W on C's site in C in Fd-3m (charge 0, spin 1, about Td symmetry, nucleus: C with 4 C at 1.52 to 1.54 Å, 5.07 Å from the atom with the most spin, mean of 12 alike) was studied in r2SCAN on HSE06 geometries (remark: in a test radical the isotropic part was over 25% off the all-electron value), where its ¹³C Fermi contact term a equals 1.24 MHz and its ¹³C anisotropic hyperfine parameter b (A∥ = a + 2b) equals 0.14 MHz.